Computed values

r2SCAN+rVV10 run on wurtzite Al0.75Sc0.25N with Mg on 4.17% of the cation sites and Si on 4.17% of the cation sites, stress-free, one quasi-random Al32Sc12Si2Mg2N48 cell finished: average Born effective charge of Al perpendicular to the c axis = 2.61 e, average Born effective charge of Al, ∥ c = 2.74 e, average Born effective charge of Si perpendicular to the c axis = 3.23 e, average Born effective charge of Si, ∥ c = 3.28 e, average Born effective charge of Sc perpendicular to the c axis = 2.98 e, average Born effective charge of Sc, ∥ c = 3.25 e